Simulation summary

| Crystal | Symmetry | Case | Method | Result |
|---|---|---|---|---|
| SrRuSbO6 | P312, No. 149 | 121Sb Mössbauer parameters | r²SCAN | isomer shift against InSb (Sb) 7.20 mm/s; quadrupole coupling (Sb) -1.93 mm/s; field gradient Vzz (Sb) 4.40 ×10²¹ V/m²; field gradient's asymmetry (Sb) 0.07 |
| Ni9In2Sb | P4/mmm, No. 123 | 121Sb Mössbauer parameters | r²SCAN | isomer shift against InSb (Sb) 2.82 mm/s; quadrupole coupling (Sb) -0.58 mm/s; field gradient Vzz (Sb) 1.32 ×10²¹ V/m²; field gradient's asymmetry (Sb) 0.00 |
| RbCe2SbS8 | Cm, No. 8 | 121Sb Mössbauer parameters | r2SCAN+rVV10 | isomer shift against InSb (Sb) -4.25 mm/s; quadrupole coupling (Sb) 8.89 mm/s; field gradient Vzz (Sb) -20.3 ×10²¹ V/m²; field gradient's asymmetry (Sb) 0.71 |
| USbS4 | C2/m, No. 12 | 121Sb Mössbauer parameters | r2SCAN+rVV10 | isomer shift against InSb (Sb) -8.16 mm/s; quadrupole coupling (Sb) -2.13 mm/s; field gradient Vzz (Sb) 4.87 ×10²¹ V/m²; field gradient's asymmetry (Sb) 0.42 |
| La2Pt4Si3Sb | P-4m2 | 121Sb Mössbauer spectrum | r²SCAN | isomer shift against InSb (Sb) 1.10 mm/s; quadrupole coupling (Sb) 6.82 mm/s; field gradient Vzz (Sb) -15.6 ×10²¹ V/m²; field gradient's asymmetry (Sb) 0.00 |
| Sn2SbSe6 | C2/m, No. 12 | 121Sb Mössbauer parameters | r2SCAN+rVV10 | isomer shift against InSb (Sb) -3.33 mm/s; quadrupole coupling (Sb) 0.64 mm/s; field gradient Vzz (Sb) -1.46 ×10²¹ V/m²; field gradient's asymmetry (Sb) 0.72 |
| Y4GaSbS9 | Aea2 | 121Sb Mössbauer spectrum | r²SCAN | isomer shift against InSb (Sb) -4.58 mm/s; quadrupole coupling (Sb) 11.25 mm/s; field gradient Vzz (Sb) -25.7 ×10²¹ V/m²; field gradient's asymmetry (Sb) 0.65 |
| NaTl2SbBr6 | P21/c | 121Sb Mössbauer spectrum | r2SCAN+rVV10 | isomer shift against InSb (Sb) -9.83 mm/s; quadrupole coupling (Sb) 0.41 mm/s; field gradient Vzz (Sb) -0.94 ×10²¹ V/m²; field gradient's asymmetry (Sb) 0.37 |
| Ag2SbTeSe4 | C2/c, No. 15 | 121Sb Mössbauer parameters | r²SCAN | isomer shift against InSb (Sb) -7.10 mm/s; quadrupole coupling (Sb) 0.98 mm/s; field gradient Vzz (Sb) -2.23 ×10²¹ V/m²; field gradient's asymmetry (Sb) 0.56 |
| SrRh6Sb3As | P-6m2, No. 187 | 121Sb Mössbauer parameters | r²SCAN | isomer shift against InSb (Sb) 1.71 mm/s; quadrupole coupling (Sb) -4.89 mm/s; field gradient Vzz (Sb) 11.1 ×10²¹ V/m²; field gradient's asymmetry (Sb) 0.83 |
| Sr2Pd4Ge3Sb | P-4m2, No. 115 | 121Sb Mössbauer parameters | r²SCAN | isomer shift against InSb (Sb) 0.34 mm/s; quadrupole coupling (Sb) 8.41 mm/s; field gradient Vzz (Sb) -19.2 ×10²¹ V/m²; field gradient's asymmetry (Sb) 0.00 |
| antiperovskite Ca3SbN | - | 121Sb Mössbauer parameters | r²SCAN | isomer shift against InSb (Sb) 1.84 mm/s; quadrupole coupling (Sb) 0.00 mm/s |
| Rh3In2Sb | Cmcm | 121Sb Mössbauer spectrum | r²SCAN | isomer shift against InSb (Sb) 1.65 mm/s; quadrupole coupling (Sb) 3.49 mm/s; field gradient Vzz (Sb) -7.97 ×10²¹ V/m²; field gradient's asymmetry (Sb) 0.28 |
| SbTe5 | P2/m | 121Sb Mössbauer spectrum | r2SCAN+rVV10 | isomer shift against InSb (Sb) -4.87 mm/s; quadrupole coupling (Sb) -3.05 mm/s; field gradient Vzz (Sb) 6.95 ×10²¹ V/m²; field gradient's asymmetry (Sb) 0.58 |
| Pd8PtSb2 | Immm, No. 71 | 121Sb Mössbauer parameters | r²SCAN | isomer shift against InSb (Sb) 1.83 mm/s; quadrupole coupling (Sb) 0.48 mm/s; field gradient Vzz (Sb) -1.10 ×10²¹ V/m²; field gradient's asymmetry (Sb) 0.82 |
| PdSbF6 | Fm-3m, No. 225 | 121Sb Mössbauer parameters | r²SCAN | isomer shift against InSb (Sb) 4.08 mm/s; quadrupole coupling (Sb) 0.00 mm/s |